DFT (r2SCAN) run on a-Hf0.6Zr0.28Al0.12O1.94 (remark: a learned potential made the glass) finished: static dielectric constant ε0 = 20.9
DFT (r2SCAN) run on a-S0.34Se0.33Ge0.25Si0.08 (remark: a learned potential made the glass) finished: static dielectric constant ε0 = 6.85
DFT (r2SCAN) run on amorphous indium gallium tin oxide (Ga/(In+Ga+Sn) = 0.38, Sn/(In+Ga+Sn) = 0.12) (remark: a learned potential made the glass) finished: static dielectric constant ε0 = 14.8
DFT (r2SCAN) run on a-Ge0.5S0.39Sn0.11 (remark: a learned potential made the glass) finished: static dielectric constant ε0 = 22.8
DFT (r2SCAN) run on a-Ge0.5Si0.27B0.23O1.89 (remark: a learned potential made the glass) finished: static dielectric constant ε0 = 4.85
DFT (r2SCAN) run on amorphous Hf50Nb50 oxide (remark: a learned potential made the glass) finished: static dielectric constant ε0 = 19.4
DFT (r2SCAN) run on amorphous Zn75Si25 oxide (remark: a learned potential made the glass) finished: static dielectric constant ε0 = 10.3
DFT (r2SCAN) run on a-La0.64Al0.24Hf0.06Sc0.06O1.53 (remark: a learned potential made the glass) finished: static dielectric constant ε0 = 21.8
DFT (r2SCAN) run on amorphous B54Si46 oxide (remark: a learned potential made the glass) finished: static dielectric constant ε0 = 3.42
DFT (r2SCAN) run on amorphous silicon calcium oxynitride (Si0.68Ca0.32O0.893N0.525) (remark: a learned potential made the glass) finished: static dielectric constant ε0 = 8.46
DFT (r2SCAN) run on a-Al0.62Mg0.33Si0.05O1.36 (remark: a learned potential made the glass) finished: static dielectric constant ε0 = 8.30
DFT (r2SCAN) run on a-Ge0.34S0.29Se0.23As0.14 (remark: a learned potential made the glass) finished: static dielectric constant ε0 = 11.9
DFT (r2SCAN) run on amorphous Si68Al32 oxynitride with 55% N (remark: a learned potential made the glass) finished: static dielectric constant ε0 = 7.72
DFT (r2SCAN) run on amorphous silicon aluminum oxynitride (Si0.73Al0.27O0.728N0.758) (remark: a learned potential made the glass) finished: static dielectric constant ε0 = 7.55
DFT (r2SCAN) run on amorphous Si76Y17Al7 oxynitride with 62% N (remark: a learned potential made the glass) finished: static dielectric constant ε0 = 10.5
DFT (r2SCAN) run on amorphous indium zinc oxide (Zn/(In+Zn) = 0.28) (remark: a learned potential made the glass) finished: static dielectric constant ε0 = 15.3
DFT (r2SCAN) run on a-Hf0.73Nb0.17La0.1O2.04 (remark: a learned potential made the glass) finished: static dielectric constant ε0 = 20.8
DFT (r2SCAN) run on amorphous B36Mg36Al28 oxide (remark: a learned potential made the glass) finished: static dielectric constant ε0 = 7.37
DFT (r2SCAN) run on a-Al0.57B0.43Ox (remark: a learned potential made the glass) finished: static dielectric constant ε0 = 6.35
DFT (r2SCAN) run on amorphous La50Hf28Ta22 oxide (remark: a learned potential made the glass) finished: static dielectric constant ε0 = 23.0
DFT (r2SCAN) run on a-S0.43As0.34Se0.23 (remark: a learned potential made the glass) finished: static dielectric constant ε0 = 8.84
DFT (r2SCAN) run on amorphous Ga47In29Sn24 oxide (remark: a learned potential made the glass) finished: static dielectric constant ε0 = 14.8
DFT (r2SCAN) run on a-Al0.59Hf0.33Ta0.08O1.75 (remark: a learned potential made the glass) finished: static dielectric constant ε0 = 12.4
DFT (r2SCAN) run on a-Nb0.51Ta0.49Ox (remark: a learned potential made the glass) finished: static dielectric constant ε0 = 22.3